compound; space group; case; functional; result
Ti3Cu4Si2; P-62m; (10-10) surface, 20.9 Å film; AM05; electronic density of states near the Fermi level (within about 0.2 eV) 0.542 states/eV per atom
Al₄Ni₂PtRu; P4mm; neutral vacant ruthenium site, calculated in a cell of 32 atoms; HSE06; electronic density of states near the Fermi level (within about 0.4 eV) 0.307 states/eV per atom
Pd₁₅Nb₂HfSi₃; Cmmm; -; PET-OMAD-S (machine-learned potential); "speed of sound (shear waves, polycrystal) 2.626 km/s; Debye characteristic temperature from elastic data 354.8 K"
TaMn2Fe2Cd; C2; -; MACE-MPA-0 (machine-learned potential); mean atomic volume 13.5 Å³ per atom
Ba5Nb4O15; P-3m1; Ca substituting for Nb (3-fold site), 1 in 4; WC; "total spin magnetic moment of the cell 3 μ_B; largest on-site spin moment 0.825 μ_B"
Sb₂H₈IBr; P4mm; -; HSE06+D3; mean atomic volume 16.7 Å³ per atom
(112̄0) AuCaSb surface; P6₃mc; 7.0 Å thick film; AM05; CBM depth below vacuum 3.53 eV
ordered Hf₂In₀.₂₅Ga₀.₂₅Al₀.₅N; Imm2; -; r2SCAN; "electronic density of states near the Fermi level (within about 0.4 eV) 0.316 states/eV per atom; formation energy referenced to the P6̄m2 phases of Hf₄GaAlN₂ and Hf₄InAlN₂ 7.622 meV atom⁻¹"